Simulation summary

Sr3PbCu2O6 (space group C2)
functional: HSE12
remark: doubtful
total magnetic moment per atom: 0.00 Bohr magnetons per atom

Au2 Ga1 Mn1 (space group Fm-3m, cubic), (110)-oriented surface, 4.5 Å film
functional: WC
total magnetic moment per atom: 1.13 Bohr magnetons per atom

MnSi2, (001) film, about 15 Å thick, with Au for the outermost Si
functional: GGA-PBEsol
total magnetic moment per atom: 0.38 Bohr magnetons per atom

Fe5 Mn1 Ni1 (space group I4mm, tetragonal)
functional: r²SCAN
total magnetic moment per atom: 2.38 Bohr magnetons per atom

Ag2 Au1 Rh1 (space group Cmmm, orthorhombic)
functional: HSE
total magnetic moment per atom: 0.30 Bohr magnetons per atom

HfVSe3Te (space group Cm)
functional: r2SCAN+D3(BJ)
total magnetic moment per atom: 0.22 Bohr magnetons per atom

Cs2 F4 V1 (space group I4/mmm, tetragonal), (001)-oriented surface, 14.6 Å film
functional: HSE
remark: not the ground state
total magnetic moment per atom: 0.43 Bohr magnetons per atom

TiNb2V (space group F-43m), (110) surface, 4.5 Å film
functional: GGA-PBEsol
total magnetic moment per atom: 0.00 Bohr magnetons per atom

Hf3 S10 V2 (space group C2/m, monoclinic), freestanding sheet, 1 layer
functional: rVV10
total magnetic moment per atom: 0.14 Bohr magnetons per atom

Au1 Br6 Cs2 Mn1 (space group I4/mmm, tetragonal)
functional: r²SCAN
total magnetic moment per atom: 0.40 Bohr magnetons per atom

Au5 Fe1 Pd6 (space group Cmmm, orthorhombic), (010)-oriented surface, 17.9 Å film
functional: r²SCAN
total magnetic moment per atom: 0.39 Bohr magnetons per atom

Ni8 Te1 (space group I4/mmm, tetragonal)
functional: LDA
total magnetic moment per atom: 0.14 Bohr magnetons per atom

SrAgVTe3 (space group P21/m), (001) surface, 9.4 Å film
functional: HISS
total magnetic moment per atom: 0.33 Bohr magnetons per atom

Fe1 In2 Se4 (space group I-42m, tetragonal), (101)-oriented surface, 10.3 Å film
functional: GGA-PBEsol
total magnetic moment per atom: 0.57 Bohr magnetons per atom

mu-Ta6Fe7, (10-11)-oriented surface, 12.3 Å film
functional: optPBE-vdW
total magnetic moment per atom: 0.83 Bohr magnetons per atom

Fe4 Ge6 Hf1 (space group I-42m, tetragonal), (100)-oriented surface, 9.1 Å film
functional: r²SCAN
remark: doubtful
total magnetic moment per atom: 0.24 Bohr magnetons per atom

In1 O4 Os1 (space group P21/c, monoclinic)
functional: SCAN+rVV10
total magnetic moment per atom: 0.35 Bohr magnetons per atom

I5 K2 Mn1 (space group I4mm, tetragonal)
functional: HSE
total magnetic moment per atom: 0.50 Bohr magnetons per atom

Fe1 Si1 Ti1 (space group Pnma, orthorhombic), (010)-oriented surface, 7.7 Å film
functional: GGA-PBEsol
total magnetic moment per atom: 0.17 Bohr magnetons per atom

MoRu2Co (space group P-6m2), (11-20) surface, 4.0 Å film
functional: WC
total magnetic moment per atom: 0.51 Bohr magnetons per atom

Cr1 Ir1 (space group P4/mmm, tetragonal), (101)-oriented surface, 6.4 Å film
functional: vdW-DF
remark: doubtful
total magnetic moment per atom: 0.34 Bohr magnetons per atom

Mo1 Re1 S9 Te1 W3 (space group Cm, monoclinic)
functional: r²SCAN
total magnetic moment per atom: 0.06 Bohr magnetons per atom

Pt2Co3Cu3 (space group C222)
functional: mBEEF
remark: doubtful: the cell isn't fully relaxed
total magnetic moment per atom: 0.82 Bohr magnetons per atom

Fe1 Li1 O6 Sn2 (space group R3, rhombohedral)
functional: SCAN
total magnetic moment per atom: 0.50 Bohr magnetons per atom